Simulation summary

* orthorhombic ZnV$_2$O(PO$_4$)$_2$ (Pnma): r2SCAN+U magnetisation μ$_{0M}$ 0.29 T
* Tutton salt Tl$_2$Mn(SeO$_4$)$_2$·6H$_2$O: r2SCAN+U magnetisation μ$_{0M}$ 0.16 T